AlGaSe2Te (space group #160), at 8 GPa | r2SCAN+D3(BJ) | density of states within about 0.2 eV of the Fermi level 0.201 states/eV per atom